We ran DFT-PBE on a neutral molybdenum-on-sulfur antisite in WMoSTe3 (P3m1, no. 156) (24-atom supercell, referenced to the pure elements) (remark: doubtful: it includes the strain energy of another functional's geometry) and found that its formation enthalpy is 4.92 eV.
We ran r2SCAN+SOC on neutral hydrogen at an interstitial site in body-centered cubic molybdenum (32-atom supercell, referenced to the pure elements) (remark: doubtful: it includes the strain energy of another functional's geometry) and found that its formation enthalpy is 0.57 eV.
When a neutral Co-on-Ta antisite in ScTaFeCo (P4mm) (32-atom cell, from the pure elements) is calculated with SevenNet-l3i5 (machine-learned potential), the formation enthalpy is 1.18 eV.
We ran DFT-PBEsol on a neutral Sb vacancy (next to 1 Al, 1 Ga and 2 In) in InGaAlSb3 (Cm) (36-atom cell, from the pure elements) and found that its formation enthalpy is 2.50 eV.
We ran vdW-DF-C09 on a neutral vacant boron site (8-fold site) in LaB4C2 (Amm2, no. 38) (28-atom supercell, referenced to the pure elements) (remark: doubtful: it includes the strain energy of another functional's geometry) and found that its formation enthalpy is 0.49 eV.
When a neutral indium-on-cobalt antisite in shandite Co3In2S2 (28-atom supercell, referenced to the pure elements) is calculated with DFT-PBE (remark: doubtful: it includes the strain energy of another functional's geometry), the formation enthalpy is 2.35 eV.
We ran PET-MAD-S 1.6 (machine-learned potential) on a neutral germanium self-interstitial in germanium-I (32-atom supercell, referenced to the pure elements) and found that its formation enthalpy is 3.87 eV.
When a neutral S-on-Al antisite in Al2S3 (R-3c) (30-atom cell, S-rich) is calculated with DFT (LDA) (remark: doubtful: it includes the strain energy of another functional's geometry), the formation enthalpy is 1.78 eV.
When a neutral vacant aluminum site (site 1 of 5) in GaAl5N6 (P3m1, no. 156) (48-atom supercell, referenced to the pure elements) is calculated with SevenNet-0 (machine-learned potential), the formation enthalpy is 8.56 eV.
We ran DFT-PBEsol on a neutral Y vacancy in YHg (Pm-3m) (32-atom cell, Y-rich) and found that its formation enthalpy is 1.81 eV.
We ran MACE-MPA-0 (machine-learned potential) on a neutral vacant nickel site in HfNiSi (I-4m2, no. 119) (24-atom supercell, -0.75% in-plane biaxial strain, (001)-oriented in the ordered crystal's frame, pure-element reservoirs) and found that its formation enthalpy is 1.28 eV.
When neutral lithium at an interstitial site in Cu2InGaO4 (P-3m1, no. 164) (32-atom supercell, referenced to the pure elements) is calculated with PBE+D3(BJ) (remark: doubtful: it includes the strain energy of another functional's geometry), the formation enthalpy is -0.37 eV.
When a neutral arsenic-on-gallium antisite (next to 3 As and 1 P) in Ga4PAs2Sb (P3m1, no. 156) (32-atom supercell, referenced to the pure elements) is calculated with PET-OMAD-S (machine-learned potential), the formation enthalpy is 1.74 eV.
When a neutral arsenic-on-phosphorus antisite (site 5 of 5) in B6P5As (Cm, no. 8) (36-atom supercell, referenced to the pure elements) is calculated with MACE-MPA-0+D3(BJ) (machine-learned potential), the formation enthalpy is 0.92 eV.
When a neutral vacant nitrogen site (site 2 of 2) in TaNbN (Cm, no. 8) (27-atom supercell, referenced to the pure elements) is calculated with DFT-PBE, the formation enthalpy is 3.51 eV.
When a neutral Pd-on-As antisite (5-fold site) in SrPd2As2 (P4/nmm) (30-atom cell, from the pure elements) is calculated with MACE-MPA-0 (machine-learned potential), the formation enthalpy is 1.23 eV.
We ran DFT-PBEsol on a neutral gold-on-silver antisite in AgAuO (Cmme, no. 67) (24-atom supercell, referenced to the pure elements) and found that its formation enthalpy is 0.40 eV.
When a neutral vacant silicon site (site 8 of 9) in Si3C (P3m1, no. 156) (carbon-rich, 36 atoms/cell) is calculated with DFT-PBEsol (remark: doubtful: it includes the strain energy of another functional's geometry), the formation enthalpy is 0.12 eV.
When a neutral silicon-on-carbon antisite (site 3 of 6) in TiSi5C6 (P3m1, no. 156) (48-atom supercell, referenced to the pure elements) is calculated with DFT-PBE (remark: doubtful: it includes the strain energy of another functional's geometry), the formation enthalpy is 1.37 eV.
When a neutral platinum-on-sulfur antisite in PtSTe (P3m1, no. 156) (27-atom supercell, referenced to the pure elements) is calculated with SevenNet-0 (machine-learned potential) (remark: doubtful: it includes the strain energy of another functional's geometry), the formation enthalpy is -0.29 eV.
We ran DFT-PBEsol on a neutral vacant oxygen site (site 3 of 10) in kyanite (Al2SiO5) (P-1, no. 2) (32-atom supercell, referenced to the pure elements) and found that its formation enthalpy is 6.02 eV.
We ran DFT (LDA) on a neutral tellurium-on-manganese antisite in MnBi2Te4 (R-3m, no. 166) (28-atom supercell, referenced to the pure elements) (remark: doubtful: it includes the strain energy of another functional's geometry) and found that its formation enthalpy is 0.76 eV.
We ran MACE-MPA-0 (machine-learned potential) on a neutral vacant bromine site in ordered KBr0.5Cl0.5 (P4/mmm, no. 123) (32-atom supercell, referenced to the pure elements) and found that its formation enthalpy is 2.96 eV.
We ran AM05 on a neutral sulfur self-interstitial in zinc sulfide (Cm, no. 8) (zinc-rich, 30 atoms/cell) (remark: doubtful: it includes the strain energy of another functional's geometry) and found that its formation enthalpy is 3.99 eV.